Computed values

| compound | space group | theory | minimum manganese–oxygen bond distance d<sub>min</sub> [Å] | minimum strontium–oxygen bond distance d<sub>min</sub> [Å] |
|---|---|---|---|---|
| SrMnO3 | C2/m | r²SCAN+U | 1.89 | 2.56 |